formula & symmetry & theory & bulk modulus B_0 [GPa] \\
\hline
Sr2Sn & Fm-3m, No. 225 & PET-MAD-S 1.6 (machine-learned potential) & 23 \\
Ba4SeSH4 & Cmmm & PBEsol & 39 \\